Within B3LYP, InGa3Al8P12 (space group #1) is found to have a magnetic moment per atom of 0.00 μB per atom. Within r²SCAN, Ta44CrB90 (space group #12) (remark: the magnetic order is undecided) is found to have a magnetic moment per atom of 0.02 μB per atom. Within LDA, La4PdCu3 (space group #6) is found to have a magnetic moment per atom of 0.00 μB per atom. Within r²SCAN, ZrAl4C4 (space group #164) is found to have a magnetic moment per atom of 0.00 μB per atom.